First-principles data

Compound & Space group & Case & Method & Work function [eV] \\
\hline
B2 RuAl & Pm-3m & (110) surface, 17.0 Å film & PBEsol & 4.81 \\